Simulation summary

According to r2SCAN, the (100) surface of TaNiB2 (Pnma) (no spin) has a WF of 4.33 eV.

According to r2SCAN, Mo2MnB2(221) surface (No. 127) has a WF of 4.45 eV.

At the r2SCAN level, Ti5CuSb2(110) surface (No. 140) shows a WF of 4.19 eV.

At the r2SCAN level, C15 LaOs2(111) surface (No. 227) shows a WF of 2.35 eV.